When a N self-interstitial in wurtzite GaN (charge +2, spin 1/2, about C1 symmetry, nucleus: Ga with 4 N at 1.91 to 1.96 Å, 4.64 Å from the atom with the most spin) is calculated with r2SCAN on HSE06 geometries, the CQ(⁶⁹Ga) is -11.8 MHz and the Voronoi atomic spin population ρ is 0.003 electrons.